Calculated properties

Formula, Symmetry, Method, Re(ε) at 633 nm, Imaginary part of the relative permittivity at 633 nm
Sc6FeSn2, P-62m, r²SCAN, 2.0, 14
L21 Ni₂ZnGe, -, r²SCAN, 2.5, 9.1
tetragonal La₂Au₄GaAl₃, P-4m2, r²SCAN, -4.6, 16
orthorhombic Sr₂Ir₃, Cmce, r²SCAN, -0.44, 19
tetragonal TiV₂Al₄, I4/mmm, r²SCAN, 1.3, 20
orthorhombic Y₂ScPtGa₃Ge₂, Amm2, r²SCAN, 6.8, 22
orthorhombic La₃Au₄Zn₄, Immm, r²SCAN, -8.3, 13
Ba2SnBr, C2/m, r2SCAN+rVV10, 6.0, 8.6